At the DD-RSH-CAM level, a substitutional hafnium dopant in diamond cubic silicon in Fd-3m shows a shortest Hf–Si separation, defect charge +2 of 2.60 angstrom, a displacement of Hf from the lattice site in charge state +2 of 0.89 angstrom, a shortest Hf–Si separation, defect charge +1 of 2.57 angstrom, a displacement of Hf from the lattice site in charge state +1 of 0.85 angstrom, a shortest Hf–Si separation, defect charge 0 of 2.52 angstrom and a displacement of Hf from the lattice site in charge state 0 of 0.89 angstrom.